Computed values

At the HISS level, a regular Si-O bond near the interface of monoclinic HfO2(001) on amorphous SiO2 (0.6 Å into the amorphous SiO2 from interface 1, total charge 0, reaction: Si-O + a free H atom → Si• + H-O) (remark: one path at one site in one model; the bonds that change differ from those named; the path may cross electronic states; not checked against measurements) shows an E<sub>TS</sub> − E(neutral site) − E(free H atom) of 0.65 eV.
According to HSE06, a regular Si-O bond near the interface of HfO2/nitrided SiO2 on Si(001) (1.4 Å into the amorphous SiO2 from interface 2, the first interface of SiO2 with HfO2, total charge 0, reaction: among the atoms of Si-O + a free H atom, a step that breaks Hf-O and Hf-O and forms Hf-O, Hf-O, Hf-O and O-H) (remark: one path at one site in one model; a more direct path may be much lower; the path may cross electronic states; may include a change elsewhere in the stack; not checked against measurements) has an E<sub>TS</sub> − E(neutral site) − E(free H atom) of 1.10 eV.